First-principles data

Calculations on TlZnF6 [R-3, no. 148] with DFT (r2SCAN) yield a ΔEf of -1.90 eV per atom. With r2SCAN+U+rVV10, we obtain for CsMnCl3 (cesium manganese chloride) [R-3m, no. 166] an AFM–PM transition temperature TN of 57 K, a MFA critical temperature Tc of 108 K, a θCW of -115 K, a magnon bandwidth W of 12 meV, a maximum spin-wave velocity of 4.7 km s⁻¹ and a velocity of the slowest spin waves of 3.1 km s⁻¹. Experiment gives CsMnCl3 (R-3m) a Néel temperature of 69 K (I, EPR and antiferromagnetic resonance) and a Curie-Weiss temperature of -145 K (trigonal). With r2SCAN+rVV10, we obtain for cinnabar-type mercury selenide an ab-plane hole mass of 1.1 m_e and a hole effective mass along the c axis of 3.4 m_e. In the lab, HgSe (zinc blende, F-43m) shows a hole mass of 0.78 m_e and a hole mass of 0.78 m_e (single value). With DFT (r2SCAN), we obtain for La2Co2Cu [Immm, no. 71] an elastic shear modulus of 20.1 GPa, an E-modulus of 55.0 GPa, a negative ratio of transverse to axial strain of 0.37, a ρ of 7.63 g/cm^3, an incompressibility K of 69.6 GPa and an AU of 1.8. With DFT (r2SCAN), we obtain for BaAuGa [P2_13, no. 198] a plasma energy of 1.95 eV, an RMS Fermi velocity of 4.30 ×10⁵ m/s and a resistivity–mean free path product (ρλ) of 57.8 ×10⁻¹⁶ Ω m². With DFT (r2SCAN), we obtain for Bi2MgTiO6 (bismuth magnesium titanate) [P2_1/c, no. 14] a principal EFG component Vzz at the Bi site of -14.0 ×10²¹ V/m², an EFG asymmetry parameter η at the Bi site of 0.26, a Bi quadrupolar coupling magnitude of 142 MHz, a Bi NQR frequency ν_NQR (highest line) of 23.6 MHz, a principal EFG component Vzz at the Mg site of -0.30 ×10²¹ V/m² and an EFG asymmetry parameter η at the Mg site of 0.72. With DFT (r2SCAN), we obtain for BaIrAl6 [P4/mmm, no. 123] a nearest-neighbour bond length d(Ir–Al) of 2.56 Å, a nearest-neighbour spacing d(Al–Al) of 2.66 Å and a nearest-neighbour bond length d(Ba–Al) of 3.36 Å. With r2SCAN+rVV10 shifted to the HSE06 gap, we obtain for In2Te2S [Imm2] a refractive index na at 589 nm of 3.28, a nb(589 nm) of 3.38 and an index of refraction for c-polarized light (589 nm) of 3.24.